crystal & space group & system & method & result \\
\hline
tetragonal O$_4$Pb$_2$V & I4/mmm & fixed Ba$_2$VO$_4$ cell & PBEsol & mean NN distance 2.178 Å; mean distance between the lead site and the 9 closest atoms 2.748 Å \\
hexagonal Co$_5$Y & P6/mmm & +1.5% strain along [11$\bar{2}$0], no Poisson relaxation & PBEsol & mean NN distance 2.466 Å; shortest Co–neighbor distance in the first coordination shell 2.389 Å; longest center-to-vertex distance in the Co coordination polyhedron 2.455 Å \\
monoclinic As$_3$SbSe$_6$ & P2$_1$/m & +1.6% strain along [100], no Poisson relaxation & HSE06+D3 & mean NN distance 2.494 Å; shortest Sb–neighbor distance in the first coordination shell 2.644 Å; longest center-to-vertex distance in the Sb coordination polyhedron 2.651 Å \\
orthorhombic Cu$_3$GeS$_4$ & Pmn2$_1$ & fixed Ag$_3$GeS$_4$ cell & r2SCAN & mean NN distance 2.333 Å; mean distance between the copper site and the 4 closest atoms 2.491 Å \\
trigonal barium tetragermanate & P321 & +1.6% equibiaxial strain in (11$\bar{2}$0), other strain components zero & r2SCAN & mean NN distance 1.841 Å; shortest Ge–neighbor distance in the first coordination shell 1.749 Å; longest center-to-vertex distance in the Ge coordination polyhedron 1.917 Å \\
hexagonal CoSbSr & P6$_3$/mmc & fixed SrPdSb cell & PBEsol & mean NN distance 2.882 Å; mean distance between the cobalt site and the 3 closest atoms 2.603 Å \\
melilite-type Ba$_2$CdGe$_2$O$_7$ & - & fixed Ba$_2$CuGe$_2$O$_7$ cell & r2SCAN & mean NN distance 1.932 Å; mean distance between the cadmium site and the 4 closest atoms 2.141 Å \\
In2Ga3P4As & Cm & +2% uniaxial strain along [100], other dimensions held & HSE06 & mean NN distance 2.432 Å; shortest Ga–neighbor distance in the first coordination shell 2.372 Å; longest center-to-vertex distance in the Ga coordination polyhedron 2.478 Å \\
rhombohedral Al$_3$Ir$_3$Si & R$\bar{3}$m & fixed Co$_3$Al$_3$Si cell & r2SCAN & mean NN distance 2.402 Å; mean distance between the iridium site and the 8 closest atoms 2.416 Å \\
tetragonal Cd$_2$Fe$_3$Sn & P4/mmm & fixed Fe$_3$GaCd$_2$ cell & PBEsol & mean NN distance 2.706 Å; mean distance between the tin site and the 12 closest atoms 2.703 Å \\
BaMn2As2O & P4/mmm & spins 120° spiral & PBEsol & mean NN distance 2.399 Å \\
tetragonal CrCu$_9$Sc$_2$ & P4/mmm & fixed Sc$_2$CrNi$_9$ cell & PBEsol & mean NN distance 2.509 Å; mean distance between the copper site and the 12 closest atoms 2.543 Å \\
trigonal Al$_6$IrRhW$_4$ & P$\bar{3}$m1 & fixed Nb$_4$IrRhAl$_6$ cell & r2SCAN & mean NN distance 2.574 Å; mean distance between the tungsten site and the 16 closest atoms 3.010 Å \\
orthorhombic BaCaCdSb$_2$ & Cmc2$_1$ & +3% strain along [100], no Poisson relaxation & HSE06 & mean NN distance 3.109 Å; shortest Ca–neighbor distance in the first coordination shell 3.197 Å; longest center-to-vertex distance in the Ca coordination polyhedron 3.486 Å \\
tetragonal Hf$_2$Ir$_2$Zn & P4/mbm & fixed Hf$_2$Co$_2$Zn cell & r2SCAN & mean NN distance 2.529 Å; mean distance between the iridium site and the 9 closest atoms 2.627 Å \\
TaPtS4 & P2/m & on the lattice of VPtS4 & r²SCAN+rVV10 & mean NN distance 2.413 Å; mean distance between the tantalum site and the 6 closest atoms 2.448 Å \\
rhombohedral BrPPbSr & R3m & fixed BaSrPBr cell & r2SCAN & mean NN distance 3.058 Å; mean distance between the lead site and the 6 closest atoms 3.434 Å \\
tetragonal ordered Sc$_2$Te$_{0.25}$Se$_{0.75}$ & I4mm & fixed Sc$_8$TeS$_3$ cell & r2SCAN & mean NN distance 2.731 Å; mean distance between the selenium site and the 6 closest atoms 2.784 Å \\
C6H6N2O2Te & P-1 & +2% biaxial strain in the (001) plane, other dimensions held & r²SCAN+D3(BJ) & mean NN distance 1.184 Å; shortest O–neighbor distance in the first coordination shell 0.990 Å; longest center-to-vertex distance in the O coordination polyhedron 1.249 Å \\
tetragonal ordered RuMoSi$_{1.5}$Ge$_{0.5}$ & P4mm & fixed Co$_2$Mo$_2$Si$_3$Ge cell & r2SCAN & mean NN distance 2.509 Å \\
orthorhombic CoY & Cmcm & fixed YAl cell & PBEsol & mean NN distance 2.519 Å; mean distance between the cobalt site and the 9 closest atoms 2.896 Å \\
tetragonal Fe$_6$GeIn & P4/mmm & applied [110]–[001] shear of +4.5% & PBEsol & mean NN distance 2.513 Å; shortest Fe–neighbor distance in the first coordination shell 2.479 Å; longest center-to-vertex distance in the Fe coordination polyhedron 2.707 Å \\
monoclinic Se$_2$TeZr & Pm & fixed ZrTeS$_2$ cell & r²SCAN+D3(BJ) & mean NN distance 2.652 Å; mean distance between the Se site and its first-shell neighbors 2.715 Å \\
cubic Al$_4$Cu$_4$La$_3$ & I$\bar{4}$3m & fixed La$_3$Cu$_4$Sn$_4$ cell & PBEsol & mean NN distance 2.707 Å; mean distance between the aluminum site and the 4 closest atoms 2.619 Å \\
trigonal AgGaP$_2$Se$_6$ & P$\bar{3}$1c & +1% equibiaxial strain in (0001), other strain components zero & HSE06+D3 & mean NN distance 2.308 Å; shortest Se–neighbor distance in the first coordination shell 2.196 Å; longest center-to-vertex distance in the Se coordination polyhedron 2.196 Å \\
tetragonal Ca$_3$O$_7$V$_2$ & I4/mmm & fixed Sr$_3$V$_2$O$_7$ cell & r2SCAN & mean NN distance 2.083 Å; mean distance between the Ca site and its first-shell neighbors 2.681 Å \\
β-oxygen & - & at 1 GPa & HSE06+D3 & mean NN distance 1.209 Å; shortest O–neighbor distance in the first coordination shell 1.209 Å; longest center-to-vertex distance in the O coordination polyhedron 1.209 Å \\
hexagonal Cd$_3$Ga$_3$Ge$_2$Pt & P$\bar{6}$2m & fixed Mg$_3$PtGa$_3$Ge$_2$ cell & r2SCAN & mean NN distance 2.636 Å; mean distance between the cadmium site and the 11 closest atoms 2.983 Å \\
rhombohedral Cl$_6$Cu$_2$Mo & R$\bar{3}$ & +1.5% equibiaxial strain in (0001), other strain components zero & r²SCAN+D3(BJ) & mean NN distance 2.240 Å; shortest Cl–neighbor distance in the first coordination shell 2.218 Å; longest center-to-vertex distance in the Cl coordination polyhedron 2.415 Å \\
triclinic C$_6$H$_{10}$Cl$_4$N$_4$Pd & P$\bar{1}$ & fixed C$_6$H$_{10}$Cl$_4$N$_4$Ni cell & HSE06+D3 & mean NN distance 1.272 Å; mean distance between the palladium site and the 4 closest atoms 2.299 Å \\
SrNa2SiTe4 & I222 & on the lattice of SrAg2SiTe4 & r2SCAN & mean NN distance 2.714 Å; mean distance between the sodium site and the 5 closest atoms 3.114 Å \\
orthorhombic Hf$_2$Te & Cmcm & fixed Ti$_2$Te cell & PBEsol & mean NN distance 2.817 Å; mean distance between the hafnium site and the 10 closest atoms 2.879 Å \\